DFT results

InGaZnO4 (amorphous, low density, 4.75 g/cm³), O atom (bonded to 1 In, 1 Ga and 1 Zn; 3.41 Å from the defect) at an O vacancy holding one H (charge -1; as H on metal; the missing O was bonded to 1 Ga and 2 Zn; nearest metals Ga at 1.8 Å, Zn at 2.3 Å, Zn at 2.7 Å, In at 3.1 Å and Ga at 3.8 Å) by r²SCAN (remark: such values missed their lab check; a learned potential made the glass; metals trap two of the electrons, and in HSE06 such forms are almost never as stable as charge +1) -> NQCC C_Q for ¹⁷O 4.58 MHz, EFG tensor asymmetry 0.53
amorphous Ga-Zn oxide (Ga:Zn = 1:1), O atom (bonded to 2 Ga and 1 Zn; 3.08 Å from the defect) at an O vacancy (charge +2; the missing O was bonded to 2 Ga and 1 Zn; nearest metals Zn at 2.7 Å, Ga at 2.7 Å, Ga at 3.1 Å, Zn at 3.7 Å and Ga at 3.8 Å) by r²SCAN (remark: such values missed their lab check; a learned potential made the glass) -> NQCC C_Q for ¹⁷O 4.45 MHz, EFG tensor asymmetry 0.55
amorphous In2O3 (a-In2O3), O atom (bonded to 3 In at 2.09 to 2.11 Å), pristine structure from quench run 1 by r²SCAN (remark: such values missed their lab check; a learned potential made the glass) -> NQCC C_Q for ¹⁷O 5.74 MHz, EFG tensor asymmetry 0.28
amorphous In-Ga-Zn oxide (In:Ga:Zn = 5:1:6), O atom (bonded to 3 In and 1 Zn; 2.99 Å from the defect) at interstitial H (charge +1; as a hydroxyl; nearest metals Zn at 2.5 Å, In at 2.5 Å, Ga at 2.6 Å, Zn at 2.7 Å and Zn at 3.0 Å) by r²SCAN (remark: such values missed their lab check; a learned potential made the glass; includes a lasting rearrangement of the glass) -> NQCC C_Q for ¹⁷O -2.19 MHz, EFG tensor asymmetry 0.89
a-In-Ga-O (cation ratio In:Ga = 1:1), O atom (bonded to 1 In and 2 Ga; 2.75 Å from the defect) at an O vacancy (charge 0; the missing O was bonded to 3 In; nearest metals In at 1.8 Å, In at 2.0 Å, In at 2.0 Å, Ga at 3.2 Å and In at 3.6 Å) by HSE06 on r2SCAN geometries (remark: such values missed their lab check; a learned potential made the glass) -> NQCC C_Q for ¹⁷O 6.56 MHz
a-In-Zn-O (cation ratio In:Zn = 5:1), O atom (bonded to 3 In and 1 Zn at 2.05 to 2.16 Å), pristine structure from quench run 1 by r²SCAN (remark: such values missed their lab check; a learned potential made the glass) -> NQCC C_Q for ¹⁷O -1.69 MHz, EFG tensor asymmetry 0.34
amorphous indium gallium zinc oxide with an atomic ratio of In:Ga:Zn = 3:1:1, O atom (bonded to 1 In, 1 Ga and 1 Zn; 3.04 Å from the defect) at an O vacancy holding one H (charge +1; as H on metal; the missing O was bonded to 2 In and 2 Zn; nearest metals Zn at 1.8 Å, In at 2.2 Å, Zn at 2.6 Å, In at 3.1 Å and Ga at 3.1 Å) by HSE06 on r2SCAN geometries (remark: such values missed their lab check; a learned potential made the glass) -> NQCC C_Q for ¹⁷O 5.29 MHz
amorphous indium gallium zinc oxide with an atomic ratio of In:Ga:Zn = 1:3:2, O atom (bonded to 1 In, 1 Ga and 2 Zn at 1.85 to 2.15 Å), pristine structure from quench run 2 by HSE06 on r2SCAN geometries (remark: such values missed their lab check; a learned potential made the glass) -> NQCC C_Q for ¹⁷O 1.92 MHz